Calculated properties

At the HSE level, Ta at the Hf position adjacent to a Zr vacancy in HfZrO4 (space group Pc, monoclinic) (ordered alloy phase) (remark: Ta_Hf–v_Zr(+1) can rearrange into a lower defect; the host may rearrange around Ta_Hf–v_Zr(+1); Ta_Hf–v_Zr can rearrange into a lower defect; v_Zr(0) can rearrange into a lower defect; the host may rearrange around v_Zr(0); v_Zr can rearrange into a lower defect) shows a binding energy (positive if they attract) (Ta_Hf(+1) + v_Zr(0) → Ta_Hf–v_Zr(+1)) of 0.30 eV.
At the r²SCAN level, a neutral P vacancy in NbCrP (space group Pnma, orthorhombic) (at the P-rich extreme) shows a defect formation energy of 4.32 eV.
At the r²SCAN level, F at the O position adjacent to a Hf vacancy in hafnon (HfSiO4) (remark: F_O–v_Hf(-5) has rearranged away from the named sites; the host may rearrange around F_O–v_Hf(-5); F_O–v_Hf(-5) may not be converged; the host may rearrange around F_O(-1); v_Hf(-4) may not be converged) shows a binding energy (positive if they attract) (F_O(-1) + v_Hf(-4) → F_O–v_Hf(-5)) of -0.41 eV.
At the r²SCAN with HSE06 band edges level, a Ba vacancy in double perovskite Ba2InTaO6 (remark: further charges may be stable) shows a transition level above valence band (+2/-1) of 0.32 eV, a transition level below conduction band (+2/-1) of 5.56 eV, a transition level above valence band (-1/-2) of 0.78 eV and a transition level below conduction band (-1/-2) of 5.10 eV.
At the r²SCAN level, a (0 0 1)-oriented surface of MoSi2-type Zr2Pd (top layer Pd, then Zr and, on the other side, top layer Zr, then Zr) shows a mean surface energy of 1.76 J/m² and a mean tensile surface stress averaged over directions of 1.1 N/m.
At the r²SCAN level, the (100) surface of SrSi2 (space group P4332) (ending in Si over Sr) shows a surface energy of 0.93 J/m2.
At the HSE level, a (1 1 0)-oriented surface of Mg3ZnSe4 (space group P-43m, cubic) (top layer MgZnSe2, then Mg2Se2, from the bulk band edges) shows an electron affinity of 3.64 eV.
At the r²SCAN with HSE06 band edges level, Ni at the Mg position in Cu2MgTiS4 (space group I-42m, tetragonal) shows an emission width at 300 K (hole capture at charge -1) of 0.22 eV.
According to r²SCAN, a small electron polaron in Mg2SiO4 (space group P-3m1, trigonal) (remark: no self-trapped carrier was found) has a trapping energy of 0.00 eV.
At the r²SCAN+rVV10 level, a (1 0 0)-oriented surface of Cd3Zn2TeSe4 (space group Imm2, orthorhombic) (top layer Cd3Zn2TeSe4, then Cd3Zn2TeSe4) shows an outer atoms move out from slab middle (Zn) of -0.67 Å and an outer atoms move out from slab middle (Te) of 0.63 Å.
At the r²SCAN with HSE06 band edges level, Cr at the Ca position in cubic Ca2Ge shows an emission width at 300 K (electron capture at charge +1) of 0.22 eV.
According to r²SCAN, a (1 1 2)-oriented surface of YSc2Zn (space group Immm, orthorhombic) (top layer Sc, then YZn) has an outer atoms move out from slab middle (Sc) of -0.12 Å.
According to r²SCAN, a (1 0 1)-oriented surface of SrCaZn2F8 (space group I-4, tetragonal) (top layer CaF, then F, from the bulk band edges) has an electron affinity of 1.48 eV.
At the r²SCAN level, a (1 1 0)-oriented surface of Ti3Bi (space group Pm-3n, cubic) (top layer Ti, then Ti and Ti) shows a work function of 3.43 eV.
According to DD-RSH-CAM, Mg at the Ga position in GaAl7N8 (space group Cm, monoclinic) (remark: further charges may be stable) has an emission width at 300 K (electron capture at charge 0) of 0.64 eV.
According to r²SCAN, a dilute La impurity in Yb5Pb3 (space group P63/mcm, hexagonal) (remark: it replaces Yb) has a heat of solution at saturation of 0.27 eV and a change of volume of 9.1 Å³ per solute atom.